Simulation summary

polar o-ZrO₂ with 6.25% of the cations replaced by Al, placed by filling adjacent cation planes normal to its b axis in turn, and 1.56% of the O sites vacant for compensation (no applied stress or strain, modeled with a Zr₃₀Al₂O₆₃ cell) was studied in r2SCAN+rVV10 (remark: not checked against measurements), where its lattice constant a equals 5.267 Å, its cell parameter b equals 5.049 Å and its lattice parameter c equals 5.084 Å. Cleavage fracture on a (0001) plane decorated with Fe_Co substitutional defects in cobalt (Co) (P6₃/mmc) (Fe areal density 4.78 nm⁻², i.e. 1 per 4 in-plane primitive cells, uncharged cell, interlayer spacing 1.98 Å at the cut) was studied in GGA-PBEsol (remark: not checked against measurements), where its ideal work of separation to form two relaxed surfaces equals 5.03 J/m2. the gas-phase dissociative ionization e⁻ + MgHEt → MgH⁺ + C2H5 + 2 e⁻ was studied in B2GP-PLYP-D3(BJ)//ωB97X-D3(BJ) (remark: not checked against measurements), where its thermodynamic threshold energy at 0 K equals 9.31 eV. Within GGA-PBEsol, polar orthorhombic ZrO₂ with Ce substituting for 6.25% of the cations (-1% biaxial strain relative to the polar phase's (111) plane, lowest-energy orientation for this phase, one Zr₃₀Ce₂O₆₄ SQS cell) (remark: not checked against measurements) is found to have a shortest pseudocubic lattice parameter of 5.063 Å, an intermediate edge length of the pseudocubic cell of 5.088 Å and a largest of the three pseudocubic cell lengths of 5.246 Å. the gas-phase dissociation YCl → Y + Cl was studied in CCSD(T)//ωB97X-D3(BJ) (remark: not checked against measurements; an atom's spin-orbit lowering may be too small), where its BDE(0 K) equals 5.29 eV. Within r2SCAN-D4//ωB97X-D3(BJ), the gas-phase dissociative electron attachment e⁻ + CF2BrCF2Br → CF2BrCFBr⁻ (as loosely held pieces) + F (parent molecule: 1,2-dibromotetrafluoroethane) (remark: not checked against measurements) is found to have a thermodynamic threshold energy at 0 K of 2.09 eV. the reaction WCp2* + O* → W(cyclo[CCHCHCHCH])(Cp)* + OH* on W(110) was studied in harmonic transition-state theory on RPBE//rev-vdW-DF2, where its lg(k_f/s⁻¹) at 200 °C, site-normalised, unit coverages equals -5.4, its lg(k_f/s⁻¹) at 300 °C, site-normalised, unit coverages equals -2.3, its lg(k_f/s⁻¹) at 400 °C, site-normalised, unit coverages equals -0.1 and its lg(k_rev/s⁻¹) at 300 °C, site-normalised, unit coverages equals 1.6. Within RPBE//r2SCAN+rVV10, initially bare amorphous HfO2, after adsorbing 10.0 HBr per nm² (1.20 nm² cell) (remark: a rebuilt layer, which a real surface needn't reach; one patch of a glass that a learned potential made) is found to have a shift of the vacuum level from the unmodified surface, relative to the potential deep in the slab of 0.93 eV. Within HSE06 (partly with r2SCAN force constants) + T-matrix and Boltzmann transport, the point defect Oᵢ in aluminum antimonide (AlSb) (F4̄3m) (charge state -2, free-carrier scattering neglected, defect concentration 1 × 10²⁰ cm⁻³, T = 300 K, RTA) (remark: the same calculation in r2SCAN missed its lab check on dopants that give free carriers; the defect's scattering is probably a little low) is found to have a frequency up to which the spectral thermal conductivity integrates to 50% of κ_lat of 0.93 THz and a phonon mean free path Λ corresponding to a normalized cumulative thermal conductivity of 50% of 580 nm. The initial uptake of bis(ethylcyclopentadienyl)ruthenium after the inhibitor acetylacetone (enol) (100 Pa; a layer with a one-molecule gap in each cell wherever it stays) on clean (0001) surface of ruthenium in comparison with amorphous Ta₂O₅ bearing 4.7 OH per square nanometer (precursor partial pressure 10 Pa) was studied in transition-state theory on optB88-vdW//r2SCAN+rVV10 (no better than guessing on published processes) (remark: r2SCAN+rVV10 missed its lab check on sticking probabilities; first steps on ideal surfaces, not a film's selectivity; one patch of a glass that a learned potential made; the limits are for a further step that takes 1 s or no time; the slab has a lower form; this approach missed its lab check on selectivity; uptake on Ru(0001) may be too high), where its lower estimate of log10 of the relative uptake rate, Ru(0001) vs. Ta₂O₅, at T = 150 °C equals -0.1 and its upper limit of log10 of the uptake rate on Ru(0001) over that on Ta₂O₅ at 150 °C equals 18.4. single Sr atom on freestanding pristine monolayer 1T-HfSe₂ was studied in rev-vdW-DF2 on r2SCAN+rVV10 geometries (remark: the same calculation in r2SCAN+rVV10 missed its lab check; may not be converged), where its −ΔE_ads at the most stable site, relative to the free atom equals 3.15 eV and its energy at the penetration transition state, referenced to the free atom equals 1.57 eV. Within r²SCAN, an O atom (bonded to 2 In and 2 Zn; 3.97 Å from the defect) at interstitial H (charge -1; as H on metal; nearest metals Zn at 1.7 Å, In at 2.0 Å, Ga at 2.5 Å, Zn at 3.0 Å and In at 3.1 Å) in amorphous In-Ga-Zn oxide (In:Ga:Zn = 4:2:3) (remark: such values missed their lab check; a learned potential made the glass; usually not the lowest form at this charge; includes a lasting rearrangement of the glass) is found to have an oxygen-17 quadrupolar coupling C_Q of 2.38 MHz and a η_Q of 0.67. Within transition-state theory on ωB97M-V//r2SCAN+rVV10, the ligand transfer F* + Hacac → acac* + HF, which hands acac to a top La atom (originally bonded to 9 F) on LaF₃(0001) slab (cell area 1.33 nm²) (remark: r2SCAN+rVV10 missed its lab check on barriers; a higher saddle may lie on the way; a lower path may exist; other bonds change too; the products lie above the transition state) is found to have a common logarithm of the reaction frequency per free site in s⁻¹ at 250 °C, gas supplied at 1 Torr of 2.8, a common logarithm of the reaction frequency per free site in s⁻¹ at 350 °C, gas supplied at 1 Torr of 2.5, a log10 of the kinetic constant in s⁻¹ for the adsorbed molecule passing over the barrier at 150 °C of 1.6, a log10 of the kinetic constant in s⁻¹ for the adsorbed molecule passing over the barrier at 250 °C of 3.9 and a log10 of the kinetic constant in s⁻¹ for the adsorbed molecule passing over the barrier at 350 °C of 5.4. Within transition-state theory on rev-vdW-DF2//r2SCAN+rVV10, the reaction N-H* + HfCp(NMe2)3 → N-Hf(NMe2)3* + CpH (HfCp(NMe2)3 = (cyclopentadienyl)tris(dimethylamido)hafnium) on AlN(0001), with NH2 on three in four of the top Al atoms and NH3 on the rest (1.00 nm² cell, gas at 10 Pa) (remark: this method missed its lab check on sticking probabilities; a lower path may exist; the polar slab has an unscreened field; with estimated vibrations) is found to have a lg(k/s⁻¹) for the reaction starting from the adsorbed state, 250 °C of -18.3. the gas-phase dissociative ionization e⁻ + SbH2(vinyl) → SbH(vinyl) + H⁺ + 2 e⁻ was studied in ωB97M-V//ωB97X-D3(BJ) (remark: not checked against measurements), where its thermodynamic threshold energy at 0 K equals 16.16 eV. B_Si–Oᵢ in β-silicon nitride (P6₃/m) (net charge -1 e) was studied in r²SCAN, where its net atomic charge from Bader analysis for one Si atom 3.8 Å from the center of the defect equals 3.08 e and its net atomic charge from Bader analysis for one N atom 3.9 Å from the center of the defect equals -2.30 e.